First-principles data

[GGA-PBE] Na2TaNbO6 (R-3), (11-20) surface, 11.1 Å film: mean nearest-neighbour (NN) spacing = 1.978 angstrom, film thickness t from the outermost nuclear positions = 10.49 angstrom, closest atom–atom distance = 1.794 angstrom